Compound  Symmetry  Case  Theory  Remark  Principal ⁴³Ca hyperfine value (smallest in size) [MHz]  Principal ⁴³Ca hyperfine value (middle in size) [MHz]  Principal ⁴³Ca hyperfine value (largest in size) [MHz]
2H-aluminium nitride  -  Al-site Ca paired with Al-site Ca, charge +1, spin 3/2, about C1 symmetry, nucleus: Ca with 5 N at 2.17 to 2.89 Å, part of the defect, 2.22 Å from the atom with the most spin  HSE06 hybrid DFT  the ground state is unsure; the isotropic part lacks core polarization  -7.40  -10.8  -16.3
monoclinic HfO2  P21/c  Ca on Hf's site next to Si on Hf's site, charge -1, spin 1/2, about C1 symmetry, nucleus: Ca with 7 O at 2.19 to 2.78 Å, part of the defect, 2.78 Å from the atom with the most spin  HSE06 hybrid DFT  this charge is never the stable one; the isotropic part lacks core polarization  -1.00  -1.01  -2.31